[r2SCAN] La4CoSn [C2/m]: zz component of the Co electric-field-gradient tensor in its principal axis system = -11.0 ×10²¹ V/m², Co quadrupolar asymmetry parameter η_Q = 0.25, magnitude of the Co quadrupole coupling constant = 112 MHz, max. NQR freq. (Co) = 23.9 MHz, zz component of the Sn electric-field-gradient tensor in its principal axis system = 3.94 ×10²¹ V/m², Sn quadrupolar asymmetry parameter η_Q = 0.26
[r2SCAN] Rh2PdSb [P4/mmm]: zz component of the Rh electric-field-gradient tensor in its principal axis system = -6.53 ×10²¹ V/m², Rh quadrupolar asymmetry parameter η_Q = 0.07, zz component of the Pd electric-field-gradient tensor in its principal axis system = -6.17 ×10²¹ V/m², Pd quadrupolar asymmetry parameter η_Q = 0.00, magnitude of the Pd quadrupole coupling constant = 98.5 MHz, max. NQR freq. (Pd) = 29.6 MHz